Compound & Space group & System & Functional & Lowest zone-centre optic mode frequency (negative when imaginary) [cm⁻¹] \\
\hline
PbZnNa2SeS3 & Cm & - & r²SCAN & 55.08 \\
NiIrBaAs2 & I-4m2 & - & SevenNet-0 (machine-learned potential) & 47.53 \\
Zn3Hg2Se4Te & R3m & +0.5% biaxial strain in the (0001) plane & Stillinger-Weber (force field) & 30.93 \\
Ti5HfC3 & P31m & - & PET-OMAD-S (machine-learned potential) & 172.8 \\